Task: estimate the r2SCAN+rVV10 result for the etch step (*Si)2(*SiH)SiH + HCl(g) → (*Si)(*SiH)SiHCl + *SiH (HCl breaking the Si-Si back bond; biaxially strained by -2%) on (100) silicon with a 2×1 dimer reconstruction and every dimer atom singly H-terminated (1.14 nm² cell).
Answer: shift in the out-of-plane dipole per cell relative to the pre-step surface (positive toward vacuum, after reaction and loss of any volatile product) -0.14 e Å

Task: estimate the r2SCAN+rVV10 result for the etch step ClF3(g) → ClF2 (on 1 Ge) + F (on 1 Ge) (ClF3 breaking its Cl-F bond) on bare Ge(100), with buckled dimers (p(2×2)) (1.28 nm² cell).
Answer: outward supercell dipole with surface-bound products minus that of the starting surface -0.52 e Å

Task: estimate the r2SCAN+rVV10 result for the etch step (*N)2SiF2 + H2O(g) → (*N)SiF2(OH) + *NH (H2O breaking the Si-N back bond; once the site has reacted with 1 HF) on a-Si3N4 (NH2 areal density = 4.3 nm⁻², NH areal density = 4.3 nm⁻²) (at the Si that starts bonded to F at 1.59, F at 1.61, N at 1.73 and N at 1.75 Å, whose 1.73 Å bond breaks, 1.16 nm² cell) (remark: its edge-sharing tetrahedra may be unusually reactive; one patch of a glass that a learned potential made; one site of one small amorphous model; the surface is metastable, as it has a lower form).
Answer: outward supercell dipole with surface-bound products minus that of the starting surface -0.01 e Å

Q: What does r2SCAN+rVV10 give for the etch step (*O)SiF3 + COF2(g) → *OCOF + SiF4(g) (COF2 breaking the last Si-O back bond; once the site has reacted with 1 HF) on F/SiO2(0001) (α-quartz, F coverage 9.7 nm⁻²) (1.44 nm² cell)?
A: The shift in the out-of-plane dipole per cell relative to the pre-step surface (positive toward vacuum, after reaction and loss of any volatile product) is -0.04 e Å.